Simulation summary

Crystal	Symmetry	Theory	Average QTAIM charge of Sr [e]	Average QTAIM charge of Ca [e]	Average QTAIM charge of Pd [e]	Average QTAIM charge of Ga [e]
SrCaPd₂Ga₄	Amm2, No. 38	r2SCAN	1.35	1.40	-1.11	-0.13